First-principles data

Task: estimate the HSE result for MgP₂ [P2₁/c, No. 14].
Answer: calculated band gap Eg 1.65 eV

Q: What does r²SCAN give for Ca₂NiGe₂ [C2/c, No. 15] (no spin)?
A: The calculated band gap Eg is 0.00 eV.

Task: estimate the r²SCAN result for MgCoNiGa [F4̄3m, No. 216] (no spin).
Answer: calculated band gap Eg 0.00 eV

Task: estimate the r²SCAN result for KMg₂NiH₈ [P3̄m1, No. 164].
Answer: calculated band gap Eg 0.00 eV

Task: estimate the r²SCAN0 result for RbLi4F5 [I41/amd].
Answer: calculated band gap Eg 11.08 eV

Q: What does HSE give for Ca₃Bi₂Br₆ [R3̄m, No. 166]?
A: The calculated band gap Eg is 1.11 eV.

Task: estimate the r²SCAN+rVV10 result for Na4CrSe2Br3 [P63/mmc].
Answer: calculated band gap Eg 1.39 eV

Task: estimate the HSE result for Rb₅Sc₃Mo₂S₁₀ [C2/m, No. 12].
Answer: calculated band gap Eg 1.84 eV